- Ir3Ni2Th in P6/mmm: r2SCAN meta-GGA (remark: metallic, and in good metals electrons carry most of the heat) Debye sound velocity 2.76 km s⁻¹, longitudinal sound velocity along the fastest direction 5.00 km s⁻¹, slowest speed of sound in any crystal direction 2.28 km s⁻¹, longitudinal acoustic impedance of the polycrystalline aggregate 77.0 MRayl, minimum lattice thermal conductivity at 300 K (Cahill model) 0.78 W m-1 K-1
- CoPd in Cmcm, (021) surface: r2SCAN meta-GGA electron work function 4.4 eV
- NaRbSe3Zn2 in Pccn, spin-paired calculation: r2SCAN meta-GGA ΔE_f -1.1 eV per atom
- IrMnNiSnV4 in P1: r2SCAN meta-GGA density 9.10 g/cm³, decomposition energy ΔE_d (compound minus competing phases) 74 meV per atom, cohesive energy 4.94 eV per atom, DOS at E_F 0.53 per eV per atom
- BaNaO6ReTa(110) slab in F-43m: DFT (PBEsol) surface energy σ 1.5 J m-2
- MgMnO4Sc in P4_3: r2SCAN+U (remark: the magnetic order is undecided) maximum atomic magnetic moment μ_max 4.04 μ_B, μ_0M 0.22 T, energetic preference for ferromagnetism over the lowest-lying alternative ordering -1 meV per magnetic atom
- La2NiS6Sn in P2_1/m: r2SCAN+rVV10 (remark: the magnetic order is undecided) maximum atomic magnetic moment μ_max 1.36 μ_B, μ_0M 0.10 T, Fermi-level spin polarization magnitude 69 %, energetic preference for ferromagnetism over the lowest-lying alternative ordering 0.0 meV per magnetic atom
- full-Heusler Fe2GeTi in Fm-3m: r2SCAN meta-GGA density 8.18 g/cm³, cohesive energy 4.76 eV per atom
- BeMg2O3 in P-62m: r2SCAN meta-GGA volume per atom 9 A^3/atom
- low-temperature AsLi3O4: r2SCAN meta-GGA ΔE_f -2.1 eV per atom; vs expt.: formation enthalpy = -2.1032 eV/atom (orthorhombic, 298 K)
- MnS2Sn in Pmn2_1: r2SCAN+rVV10 magnetic moment 0.0 Bohr magnetons per atom
- C6Ti5Zr in C2/m: r2SCAN meta-GGA calculated band gap 0.0 eV
- FIn2Li3Se4 in I-4m2: r2SCAN meta-GGA volume per atom 22 A^3/atom
- SrTe in P4/nmm: r2SCAN+rVV10 density 5.27 g/cm³, decomposition energy ΔE_d (compound minus competing phases) 244 meV per atom, cohesive energy 4.02 eV per atom; vs expt.: SrTe (Fm-3m): cohesive energy = 660 kJ/mol, or 3.42 eV per atom (heats of formation); SrTe (rock-salt, Fm-3m): density = 4.83 g/cm³
- MgW3N6 in R3m: HSE06 hybrid DFT calculated min. direct gap 2.28 eV
- Hf2Mo2C3 in C2/m: r2SCAN meta-GGA magnetic moment 0.0 Bohr magnetons per atom
- C8CrTi7 in Fm-3m: r2SCAN meta-GGA magnetic moment 0.0 Bohr magnetons per atom
- B20 CoSi in P2_13, double counting: fixed, bands: pbesol, kelvin: 600: PBEsol+DMFT at 600 K with a fixed double counting relative DMFT spectral weight of the magnetic ions at the poorer gap edge (taken as 0 for no gap or a gap set by a wide band) 0.00 %
- Cu2MoO5 in C2/m: r2SCAN+U altermagnetic (AM) stabilisation energy ΔE = min(E_non-AM) − min(E_AM) -4.3 meV per magnetic atom
- CaNaSb in Pnma: r2SCAN meta-GGA density 3.52 g/cm³, decomposition energy ΔE_d (compound minus competing phases) -31 meV per atom, cohesive energy 2.87 eV per atom
- O5PtY2 in Pbcn: r2SCAN meta-GGA density 7.38 g/cm³, decomposition energy ΔE_d (compound minus competing phases) 123 meV per atom, cohesive energy 6.15 eV per atom
- BaO4S(10-10) slab in P6_222: r2SCAN meta-GGA surface energy σ 0.3 J m-2
- Ag4NiTe4 in R-3: r2SCAN+rVV10 calculated band gap 0.0 eV
- N4NaTaW in Pmn2_1: r2SCAN meta-GGA magnetic moment 0.0 Bohr magnetons per atom
- BFe3Ga2Ir3 in Fmm2: r2SCAN+rVV10 maximum atomic magnetic moment μ_max 2.73 μ_B, μ_0M 0.87 T, Fermi-level spin polarization magnitude 47 %, energetic preference for ferromagnetism over the lowest-lying alternative ordering 16 meV per magnetic atom
- AgF6FeRb in Imm2: r2SCAN+U volume per atom 16 A^3/atom
- Ga3MnO6 in C2/m: r2SCAN+U ΔE_f -2.1 eV per atom
- Ag3BiFe4O12 in Im-3, (100) surface: r2SCAN meta-GGA surface energy σ 1.0 J m-2
- ReSeS in P-1, (100) surface: r2SCAN+rVV10 IP 5.5 eV
- Zn3O2(CO3) in Pmn21: r2SCAN+rVV10 calculated min. direct gap 2.33 eV
- CoVWN4 in P3m1: r2SCAN meta-GGA ΔE_f -0.5 eV per atom
- ordered Sn0.5Ge0.5O2 in I4_1/amd: r2SCAN+rVV10 volume per atom 11 A^3/atom